Calculated properties

Compound & Space group & experimental value & Functional & Magnetic moment at the Fe site [μ_B] & Magnetic moment at the Si site [μ_B] \\
\hline
hexagonal Fe$_3$Si & P6$_3$/mmc & Fe3Si (D03, Fm-3m): ordered moment 2.3 μB (for Fe, B site, approximate, neutron diffraction) & r²SCAN & 2.51 & -0.16 \\